{"formula": "MgLiSn", "sg": "#216", "xc": "PET-OMat-S (machine-learned potential)", "polycrystalline shear modulus in the Voigt-Reuss-Hill approximation [GPa]": 12.04, "Young's modulus (Voigt–Reuss–Hill average) [GPa]": 33.06, "elastic tensor component C11 [GPa]": 60.06, "elastic tensor component C12 [GPa]": 34.86, "elastic tensor component C44 [GPa]": 11.69, "polycrystalline Poisson's ratio ν (Hill average)": 0.373}
{"formula": "BeGeAs2", "sg": "#160", "xc": "LDA", "remark": "doubtful", "polycrystalline shear modulus in the Voigt-Reuss-Hill approximation [GPa]": 50.79, "Young's modulus (Voigt–Reuss–Hill average) [GPa]": 125.5, "elastic tensor component C11 [GPa]": 150.5, "elastic tensor component C12 [GPa]": 50.58, "elastic tensor component C13 [GPa]": 36.33, "elastic tensor component C33 [GPa]": 164.8}
{"formula": "InAlPSb", "sg": "#115", "xc": "PBEsol", "polycrystalline shear modulus in the Voigt-Reuss-Hill approximation [GPa]": 29.56, "Young's modulus (Voigt–Reuss–Hill average) [GPa]": 76.15, "elastic tensor component C11 [GPa]": 107.3, "elastic tensor component C12 [GPa]": 27.42, "elastic tensor component C13 [GPa]": 45.94, "elastic tensor component C33 [GPa]": 85.43}
{"formula": "Ga3RuC4", "sg": "Immm", "xc": "MACE-MPA-0 (machine-learned potential)", "polycrystalline shear modulus in the Voigt-Reuss-Hill approximation [GPa]": 40.38, "Young's modulus (Voigt–Reuss–Hill average) [GPa]": 107.9}